Calculated properties

Compound	System	Method	Remark	Result
hydroxylated m-HfO2(001) with 7.6 bridging OH groups per nm²	reaction O-H* + ZrCp(NMe2)3 → O-Zr(C5H5)(NMe2)2* + HNMe2 (first ligand exchange), in-plane supercell area 1.06 nm²	RPBE//r2SCAN+rVV10	r2SCAN+rVV10 missed its lab check on barriers; a lower path may exist; crowded by its periodic images; includes a rearrangement after desorption	overall energy barrier including desorption (largest rise from any state to a later one) 2.13 eV
180° domain wall on the (010) plane of Pca2_1 Zr0.821Ce0.179O2	tetragonal mode changing sign across the wall, no offset between polar layers, locally Pbca, one random occupation of a 168-site cell	HSE06 on r2SCAN+rVV10 geometries	not checked against measurements	E_DW 13 mJ/m²; mean barrier for the wall to move one step, held flat (with oxygen crossing the cation plane) 302 mJ/m²
amorphous InGaZnO4 of low density (5.24 g/cm³)	O atom (neighbours Zn at 1.93 Å (which has 3 O), Zn at 1.94 Å (4 O), Zn at 2.01 Å (4 O), In at 2.26 Å (6 O); 3.41 Å from the defect) at an O vacancy holding one H (charge -1; as H on metal; the missing O was bonded to 2 Ga and 1 Zn; nearest metals Ga at 1.8 Å, Ga at 1.9 Å, Zn at 2.4 Å, Zn at 3.1 Å and Zn at 3.3 Å)	LAK ΔSCF on r2SCAN geometries	not checked against measurements; a learned potential made the glass; metals trap two of the electrons, and in HSE06 such forms are almost never as stable as charge +1; without the cell's charged background, about 0.2 eV higher per unit of positive charge	O 1s BE shift vs. mean O BE of the defect-free film 0.19 eV
transition state of the gas-phase ligand exchange SiH3N(CH3)2 + AlH3 → SiH4 + AlH2(N(CH3)2)	on the singlet surface	ωB97X-D3(BJ)	-	magnitude of the imaginary vibrational frequency 119 cm⁻¹; internuclear distance R(Si–Al) of the additional bond between the two reactant fragments 2.70 angstrom; bond order (Mayer) of the additional Si···Al bonding interaction between the reactants 0.24; Hirshfeld charge of the first reactant fragment 0.00 e
a-InGaZnO (In:Ga:Zn = 1:1:2)	In atom (neighbours O at 2.08, 2.14, 2.23, 2.26, 2.27 and 2.36 Å; nearest metal Zn at 2.99 Å; 5.22 Å from the defect) at an O vacancy holding one H (charge 0; as H on metal; the missing O was bonded to 1 Ga and 2 Zn; nearest metals Ga at 1.8 Å, Zn at 2.1 Å, Zn at 2.7 Å, Zn at 2.8 Å and Zn at 3.7 Å)	r2SCAN	a learned potential made the glass; it may ionize in a larger cell; this form is never the stable one in HSE06	s-projected atomic spin population (PAW sphere) 0.004 electrons; l = 1 projected spin population in the atom's PAW augmentation sphere 0.001 electrons; d contribution to the atomic spin moment inside the PAW sphere 0.001 electrons
dissociative electron attachment to gas-phase CBr3 yielding Br⁻ and CBr2	-	B2GP-PLYP-D3(BJ)//ωB97X-D3(BJ)	not checked against measurements	thermochemical threshold E_th(0 K) -0.87 eV
reaction RuOF4(g) + 1/3 Al(CH3)3(g) → Ru(s) + 1/3 AlF3(g) + CF2O(g) + H2(g) + HF(g)	-	ωB97M(2) with measured sublimation enthalpies	the same calculation in ωB97M-V missed its lab check	ΔH_r at 298 K -4.90 eV
V_O with 2 added H near the a-Al2O3/a-SiO2 interface	d_int = 0.6 Å (in a-Al2O3, from interface #1)	r2SCAN	one site in one model; not checked against measurements	E_B (positive = exothermic binding) from 2 atomic H, same charge 0 on both sides of the reaction 5.13 eV; total energy gain from adding 2 free H atoms, with the Fermi level in the middle of the gap of amorphous Al2O3 5.13 eV; E_b relative to 2 free H atoms (positive if bound), E_F at the CBM of a-Al2O3 5.13 eV